Computed values

HgCdO2 in R-3m by r2SCAN+rVV10 → density ρ 8.88 g cm⁻³, energy above the convex hull of competing phases 9 meV/atom, cohesive energy 2.83 eV per atom